First-principles data

Formula, System, Theory, Remark, Result
gaseous TeCl2, -, PBE0-D3(BJ), -, "coordination bond length Te-Cl, central atom to ligand 2.319 Å; intrinsic atomic orbital charge on the central Te 0.59 e; QTAIM charge on the central Te 0.90 e"
gaseous TeCl(OiPr)⁺, "doublet, cation of: chloro(isopropoxo)tellurium", ωB97X-D3(BJ), the ion is at best metastable, r(Te-Cl) 2.248 Å; r(Te-O) 1.853 Å; angle subtended at Te by Cl and O 102 degrees
gaseous TeCl(NEtMe)⁻, "doublet, anion of: chloro(ethylmethylamido)tellurium", ωB97X-D3(BJ), -, r(Te-Cl) 2.798 Å; r(Te-N) 2.066 Å; angle subtended at Te by Cl and N 168 degrees
gaseous TeCl(NCO)⁻, "doublet, anion of: chloro(isocyanato)tellurium", ωB97X-D3(BJ), -, r(Te-Cl) 2.575 Å; r(Te-N) 2.226 Å; angle subtended at Te by Cl and N 178 degrees